At the PET-OMAD-S (machine-learned potential) level, NbZr3 in Pmm2 shows a volume per atom of 20.7 Å^3/atom.

At the SevenNet-l3i5+D3(BJ) (machine-learned potential) level, Zn2SnS4 in I-4 shows a bulk modulus of 45 GPa.

At the WC level, AlLiH2 in Cmcm, orthorhombic shows a computed band-gap energy of 0.00 eV.

According to rVV10, TaReS3Se in P3m1 (remark: without LO-TO splitting) has a highest-frequency Γ mode without LO–TO splitting of 377 cm-1.

At the PBEsol level, ZnMg4SSe4 in R3m, rhombohedral (remark: without LO-TO splitting) shows a highest-frequency Γ mode without LO–TO splitting of 369 cm-1.

At the HSE12 level, SnLi2K2Se4 in C2/m, monoclinic (remark: without LO-TO splitting) shows a highest-frequency Γ mode without LO–TO splitting of 431 cm-1.

According to PBEsol, Hg4S2SeTe in Cm, monoclinic (remark: without LO-TO splitting) has a highest-frequency Γ mode without LO–TO splitting of 253 cm-1.

According to WC, Al3VZr2 in R-3m, rhombohedral has a computed band-gap energy of 0.00 eV.

According to PBEsol, Bi2SrBaO2Se3 in Cm, monoclinic has a volume per atom of 25.0 Å^3/atom.

According to r²SCAN+SOC, CuZr4Sc in P4/mmm, tetragonal has a volume per atom of 21.5 Å^3/atom.

According to r2SCAN, SrSbO2Cl in Cmcm, orthorhombic has an a-axis lattice constant of 5.674 Å, a b-axis length of 12.15 Å, a unit-cell edge length c of 5.458 Å, a D_calc of 4.885 g/cm^3, a mean nearest-neighbour (NN) spacing of 2.378 Å and a mean bond length at the Sr site for 4-fold coordination of 2.547 Å.

At the PBEsol level, CuAlSnSe4 in I-4 (remark: without LO-TO splitting) shows a highest-frequency Γ mode without LO–TO splitting of 347 cm-1.

At the PBEsol level, Al2Sc3N5 in C2/m, monoclinic shows a bulk modulus of 224 GPa.

At the MACE-MPA-0 (machine-learned potential) level, Ag2NaKTe2 in P-3m1, trigonal shows a ΔE_f of -0.63 eV per atom.

At the PBEsol level, NiIrW2 in Pmm2, orthorhombic (-3% uniaxial strain along [100]) shows a density of electronic states g(E) within roughly 0.2 eV on either side of the Fermi level of 0.652 states/eV per atom, an avg. Fermi velocity v_F of 4.260 10⁵ m/s, a total energy per atom referenced to zero strain of 20.81 meV atom⁻¹ and a uniaxial stress σ (positive in tension) of -16.57 GPa.

At the PBEsol level, YAgCa2 in P4mm, tetragonal (remark: without LO-TO splitting) shows a highest-frequency Γ mode without LO–TO splitting of 161 cm-1.

At the r²SCAN+rVV10 level, r-BN in R3m (+2% uniaxial strain along [11-20]) (remark: doubtful: two programs disagree under rev-vdW-DF2) shows a κ_L,c(300 K) of 12.65 W/m·K. In the lab, unstrained BN (hexagonal, P63/mmc) shows a thermal conductivity of 1.7 W/(m K) (polycrystal, along c, 298 K, pyrolytic BN, textured).

According to r2SCAN, VLu2AsO8 in I-4m2, tetragonal has a ΔE_f of -2.92 eV per atom.

According to MACE-MPA-0+D3(BJ) (machine-learned potential), Ga3AlMg2O8 in Cm, monoclinic has a volume per atom of 9.3 Å^3/atom.

At the PET-OMAD-S (machine-learned potential) level, BeMgSbH in P3m1, trigonal shows a volume per atom of 15.0 Å^3/atom.

At the HSE06 level, Cs2CdO2 in I4/mmm shows a ΔE_f of -1.03 eV per atom.

At the r2SCAN level, LiYS2 in R-3m shows a volume per atom of 20.3 Å^3/atom.

At the PBEsol level, PdSrP in I41md, tetragonal (-1.5% uniaxial strain along [100]) shows a density of electronic states g(E) within roughly 0.2 eV on either side of the Fermi level of 0.418 states/eV per atom, a total energy per atom referenced to zero strain of 1.390 meV atom⁻¹ and a uniaxial stress σ (positive in tension) of -1.408 GPa.

According to optB88-vdW, BaLiAs in P-6m2, hexagonal has an elastic constant C33 of 78.81 GPa, an elastic constant C44 of 17.61 GPa, a VRH Poisson's ratio of 0.225, a speed of sound (longitudinal, polycrystalline) of 3.893 km/s, an aggregate shear-wave velocity V_S of 2.320 km/s and a Debye temperature (elastic) of 254.0 K.

According to HSE06, Cu2SrTe2 in P-3m1, trigonal has a volume per atom of 25.9 Å^3/atom.

According to LDA, Cd2PbSe2S2 in Fmm2 has a hole eff. mass (directional harmonic avg.) of 0.303 mₑ.

According to HSE06, CdScRbF6 in P312, trigonal has a softest optical mode frequency at q = 0 (negative if unstable) of 71.76 cm-1.

At the r²SCAN+SOC level, Al7P4Sb3 in R3, rhombohedral shows a ΔE_f of -0.50 eV per atom.

At the HSE06 level, AgCuFe2O4 in P-6m2 (remark: doubtful: the run may have ended in a false, metastable or unconverged electronic or spin state) shows a maximum spin magnetic moment on a single atom of 0.976 Bohr magnetons.

At the r2SCAN level, NiPtTi2Ge2 in R3m, rhombohedral (-1% uniaxial strain along [0001]) shows a mean ε_trans of 0.270 %.

According to r²SCAN+D3(BJ), orthorhombic InS in Pnnm, orthorhombic has a softest optical mode frequency at q = 0 (negative if unstable) of 42.52 cm-1, a directionally averaged lattice thermal conductivity κ_L at 300 K of 5.963 W/m·K and a directionally averaged lattice thermal conductivity at 300 K without isotope scattering of 5.977 W/m·K.

According to HSE06@PBE, CdMgSSe in P3m1, trigonal has a computed smallest valence-to-conduction band gap at the same k-point of 2.660 eV.